DFT results

A top Cr atom (originally bonded to 5 F) carrying 1 Me2amd (the surface has 1 F fewer; Me2amd = N,N'-dimethylacetamidinate) on CrF3(01-12) (5-fold-coordinated site) (1.27 nm^2 surface supercell) was studied in r2SCAN+rVV10, where its q_Bader(Cr) equals 2.01 e, its summed ligand Bader charge equals -0.29 e, its displacement of the Cr atom toward the vacuum equals 0.15 Å, its smallest bond length linking the chromium atom to the surface equals 1.89 Å and its N_b(Cr–surface), remaining equals 5.